Calculated properties

crystal & space group & case & method & remark & result \\
\hline
wurtzite GaN & #186 & Cd$_\text{Ga}$–Cd$_\text{Ga}$ center, charge +1, spin 3/2, about C1 symmetry, nucleus: Ga with 4 N at 1.94 Å, 3.86 Å from the atom with the most spin & HSE06 hybrid DFT & - & e²qQ/h for ⁶⁹Ga 11.3 MHz; EFG asymmetry parameter η 0.36; Voronoi spin population of the atom -0.007 electrons; atomic s spin population ρ$_{s}$ (PAW sphere) -0.005 electrons; N$_{p}$↑ − N$_{p}$↓ in the atom's PAW sphere -0.008 electrons; integrated d spin density inside the atomic PAW sphere 0.009 electrons \\
beta-Ga$_{2}$O$_{3}$ & #12 & point defect Sr$_\text{Ga}$, charge 0, spin 1/2, on the Ga site with 6 O at a mean 2.00 Å, about C1 symmetry, nucleus: Ga with 4 O at 1.82 to 1.86 Å, 2.92 Å from the atom with the most spin & r²SCAN on HSE06 geometries & a lower, rearranged state exists & e²qQ/h for ⁶⁹Ga 12.7 MHz; Voronoi spin population of the atom -0.005 electrons \\
InGaZnO$_{4}$ & #10 & Mg$_\text{Zn}$–W$_\text{In}$ center, Ga and Zn ordered in rows, charge +1, spin 1, on the In site with 6 O at a mean 2.19 Å, about C1 symmetry, nucleus: Ga with 5 O at 1.86 to 2.16 Å, 3.6 Å from the atom with the most spin & HSE06 hybrid DFT & sensitive to the k-mesh & e²qQ/h for ⁶⁹Ga 16.9 MHz; EFG asymmetry parameter η 0.17; Voronoi spin population of the atom 0.002 electrons; atomic s spin population ρ$_{s}$ (PAW sphere) 0.002 electrons; N$_{p}$↑ − N$_{p}$↓ in the atom's PAW sphere 0.001 electrons \\
alpha-Al2O3 & R-3c & Ga on Al's site next to Ge on Al's site, charge 0, spin 1/2, about C3 symmetry, nucleus: Ga with 6 O at 1.90 to 2.05 Å, part of the defect, 2.79 Å from the atom with the most spin & HSE06 hybrid DFT & this charge is never the stable one & e²qQ/h for ⁶⁹Ga 11.8 MHz; EFG asymmetry parameter η 0.00; Voronoi spin population of the atom -0.002 electrons; atomic s spin population ρ$_{s}$ (PAW sphere) -0.001 electrons; N$_{p}$↑ − N$_{p}$↓ in the atom's PAW sphere -0.001 electrons; integrated d spin density inside the atomic PAW sphere -0.001 electrons \\